crystal & space group & system & method & shear modulus (VRH average) [GPa] & Young's modulus (Voigt–Reuss–Hill average) [GPa] & C11 [GPa] & C12 [GPa] & C44 [GPa] & Poisson's ratio (Voigt–Reuss–Hill average) \\
\hline
TaSTe & F-43m & on the lattice of ReSTe & PET-OMat-S (machine-learned potential) & 11.77 & 33.68 & 94.79 & 73.41 & 12.55 & 0.430 \\